Crystal & Space group & Functional & Result \\
\hline
La2CCl2 & R-3m, No. 166 & diffusion Monte Carlo on cohesion (with LDA's fixed nodes) & E_coh (DMC) 5.51 eV per atom \\
YMg2Cr3S8 & R-3m, No. 166 & r²SCAN & ρ_calc 3.22 g/cm³; E_hull (compound itself excluded from the hull) 53 meV atom⁻¹; cohesive energy 4.41 eV per atom \\
SrSiF6 (strontium hexafluorosilicate) & I4/m, No. 87 & an optimally tuned hybrid (PBE-based) & SR exact-exchange weight from optimal tuning 49.0 %; mean-square spread of the Wannier orbital chosen for optimal tuning 2.36 Å² \\
MgAgP & F-43m, No. 216 & r²SCAN & calculated Eg (direct) 0.47 eV \\